{"formula": "Ca6Pt2Au", "sg": "P-31m", "xc": "PBEsol", "average volume per atom [Å^3/atom]": 31.3}
{"formula": "TbPtSb", "sg": "F-43m", "xc": "PET-OMat-S (machine-learned potential)", "average volume per atom [Å^3/atom]": 24.3}
{"formula": "GaAlBSb3", "sg": "Cm, No. 8", "xc": "r2SCAN", "average volume per atom [Å^3/atom]": 25.2}
{"formula": "Mg2Pt5As2", "sg": "P4/mmm, No. 123", "xc": "MS-B86bl", "average volume per atom [Å^3/atom]": 16.5}